- ScPt₃Ge(0 0 1) surface (P4mm): r2SCAN r2SCAN molecular adsorption energy of CH₄ -0.11 eV
- CrB-type ThIr(0 0 1) surface: r2SCAN r2SCAN molecular adsorption energy of CH₄ -0.17 eV
- ThRuGe₂(1 0 1) surface (Pnma): r2SCAN r2SCAN molecular adsorption energy of CH₄ -0.26 eV
- ScRhP(11-21) surface (P-62m): r2SCAN r2SCAN molecular adsorption energy of CH₄ -0.33 eV, dissociative chemisorption energy of CH₄ with fragments on neighbouring sites at the r²SCAN level 0.12 eV